First-principles data

With r²SCAN ΔSCF, we obtain for a metal with a share of the trapped electrons at an O vacancy holding one H (charge -1; with two electrons trapped on metals) in amorphous Ga2O3 (remark: not checked against measurements; a learned potential made the glass; without the cell's charged background, about 0.2 eV higher per unit of positive charge; some sites aren't minima in HSE06; some sites include a lasting rearrangement of the glass) a core-level Ga 2p binding-energy shift (relative to its element's mean in the defect-free film, mean over 52 sites where that is Ga) of -0.49 eV, a core-level Ga 2p binding-energy shift (relative to its element's mean in the defect-free film, lowest of 52 sites where that is Ga) of -1.34 eV, a core-level Ga 2p binding-energy shift (relative to its element's mean in the defect-free film, highest of 52 sites where that is Ga) of -0.02 eV, a core-level Ga 2p binding-energy shift (relative to its element's mean in the defect-free film, mean over the 3 sites where it's bonded to 2 O and 1 H) of -0.27 eV, a core-level Ga 2p binding-energy shift (relative to its element's mean in the defect-free film, mean over the 37 sites where it's bonded to 3 O) of -0.47 eV and a core-level Ga 2p binding-energy shift (relative to its element's mean in the defect-free film, mean over the 4 sites where it's bonded to 3 O and 1 H) of -0.64 eV.

Calculations on a Ga atom (neighbours O at 1.85, 1.86, 1.89, 1.94 and 2.25 Å; nearest metal Ga at 2.91 Å) in a-Ga-Zn-O (cation ratio Ga:Zn = 5:1) (defect-free, quenched sample 5) with HSE06 ΔSCF on r²SCAN geometries (remark: not checked against measurements; a learned potential made the glass) yield a core-level Ga 2p binding-energy shift (relative to its element's mean in the defect-free film) of 0.13 eV.

With LAK ΔSCF on r²SCAN geometries, we obtain for a Ga atom (neighbours O at 1.89, 1.91, 1.94 and 2.01 Å; H at 1.64 Å; nearest metal Zn at 2.91 Å; 1.64 Å from the defect) at an O vacancy holding one H (charge -1; as H on metal; the missing O was bonded to 3 Ga; nearest metals Ga at 1.5 Å, Ga at 2.0 Å, Zn at 2.7 Å, Ga at 2.8 Å and Zn at 3.4 Å) in a-Ga-Zn-O (cation ratio Ga:Zn = 2:1) (remark: not checked against measurements; a learned potential made the glass; metals trap two of the electrons; without the cell's charged background, about 0.2 eV higher per unit of positive charge) a core-level Ga 2p binding-energy shift (relative to its element's mean in the defect-free film) of -0.29 eV.

With PBEsol ΔSCF on HSE06 geometries, we obtain for a Ga atom (bonded to 3 N at 1.97 to 2.10 Å and 1 Ga at 2.67 Å; 1.8 Å from the defect's centre; 6.4 Å into the GaN from the interface at the Ga face (0001) of GaN) at an N vacancy (charge -1; 6.2 Å into the GaN from the interface at the N face (000-1) of GaN) in a stack of commensurately strained Al₀.₂₅Ga₀.₇₅N on (0001) GaN (remark: atoms' shifts narrowly missed their lab check; one small model of the interface; the alloy is an ordered stand-in) a core-level Ga 2p binding-energy shift (relative to the same atom without the defect) of -0.78 eV, an initial-state part of the Ga 2p shift (relative to the same atom without the defect) of -0.24 eV and a final-state (screening) part of the Ga 2p shift (relative to the same atom without the defect) of -0.54 eV.